Formula & Space group & Case & Theory & Remark & Result \\
\hline
BiSbGa2Te6 & Pm & atomically thin sheet, 1 ML & DFT (LDA) & doubtful & E_vac − E_CBM 4.82 eV \\
tantalum(IV) selenide & - & neutral Se vacancy (VSe) in a sheet, selenium-rich, 36 atoms/cell & DFT-PBE & - & defect formation energy 1.48 eV \\
ordered Zr0.75Ti0.25N & Pm-3m & neutral Ti antisite on the Zr site (TiZr), 32-atom supercell, elemental reference states & PET-OMat-S (machine-learned potential) & - & defect formation energy 0.29 eV \\
yttrium monoaluminate(11-20) surface & R-3c & thickness t = 5.3 Å & PBE0@PBE & - & E_vac − E_CBM 1.64 eV \\
BiSb3Se3Te3 & P1 & Pb substituting for Sb (next to 2 Se and 4 Te), 1 in 9 & PBEsol+D3 & - & calculated maximum bandgap in the neighbourhood of the Fermi energy 0.231 eV; calculated electronic gap between occupied and empty levels 0.000 eV \\
Li2TaNbO6 & R3 & neutral Nb vacancy, 40-atom cell & DFT-PBE & - & mean outward NN displacement Δr around the defect 0.285 Å; greatest distance moved by any host atom 0.801 Å \\
Zn3S2Se & P3m1 & (11-20) surface, 3.9 Å film & PET-OMAD-S (machine-learned potential) & - & specific surface energy 0.37 J/m^2 \\
ordered Sc2S0.5Se1.5Te & - & As substitutional on Te (AsTe) in a sheet, 1 of 4 replaced & DFT-PBEsol & doubtful & work function φ 5.69 eV \\
HfO2 & P42/nmc & (100) surface, 3.6 Å film & DFT (LDA) & - & ionisation energy 6.50 eV \\
Zr3Si3N8 & R3 & S substitutional on N (SN) (next to 3 Zr), 6.25% S substitution & PBEsol0 & - & calculated maximum bandgap in the neighbourhood of the Fermi energy 2.652 eV; calculated electronic gap between occupied and empty levels 0.000 eV; total magnetic moment per cell 1 μ_B; maximum local spin moment 0.155 μ_B \\
B4PN3 & P-43m & - & SCAN & - & mean atomic volume 7.3 A^3/atom \\
RuMo & P-6m2 & - & DFT-PBE & - & heat of formation 0.07 eV atom⁻¹ \\
NaLaZrTiO6 & P2/m & - & HSEsol & doubtful: it includes the strain energy of another functional's geometry & alloy formation enthalpy from the Cmmm parent compounds NaLaTi2O6 and NaLaZr2O6 18.55 meV per atom \\
ordered Si0.5Ge0.5 & C2/m & - & DFT-PBEsol & - & a 13.03 Å; b lattice parameter 3.931 Å; length of lattice vector c 6.802 Å; density 3.901 g/cm³; average nearest-neighbour interatomic distance 2.385 Å; conventional unit cell angle β 100.1 degrees \\
In2Cu3Li & P-3m1 & - & DFT (r2SCAN) & - & electronic density of states near the Fermi level (within about 0.4 eV) 0.359 states/eV per atom \\
gold & Im-3m & substitutional Hf impurity (HfAu), 1 of 32 replaced & DFT-PBEsol & - & substitution energy E_sub -1.83 eV \\